{"formula": "thermal Ir ALD on Ir(111) using CpIr(CO)2 followed by O2", "case": "doses: 10 Pa for 2 s then 100 Pa for 10 s, with 5 s purges", "xc": "a mean-field microkinetic model on optB88-vdW//rev-vdW-DF2 (worse than guessing on published processes)", "remark": "this model missed its lab check; the precursor already loosens a ligand as it lands; the model has no sink for the precursor's carbon, so any that stays limits growth; self-limited growth; the outcome rests on a by-product's vapour pressure, which is very unsure", "net per-cycle Ir growth at 400 °C [atoms/nm²]": 2.4}
{"formula": "thermal ALD of IrSi on Si-terminated IrSi(011) (axes b < a < c) from IrF6, then SiHCl3, then H2", "case": "doses: 10 Pa for 2 s then 100 Pa for 10 s then 100 Pa for 10 s, with 5 s purges", "xc": "a mean-field microkinetic model on r2SCAN+rVV10//rev-vdW-DF2 (worse than guessing on published processes)", "remark": "this model missed its lab check; saturation is unsure, as dense layers rebuild the surface; no growth of IrSi; that may be false, as this functional puts deposition too far uphill", "net per-cycle Ir growth at 100 °C [atoms/nm²]": 0.00, "net per-cycle Si growth at 100 °C [atoms/nm²]": 0.00, "net per-cycle Ir growth at 200 °C [atoms/nm²]": 0.00, "net per-cycle Si growth at 200 °C [atoms/nm²]": 0.00}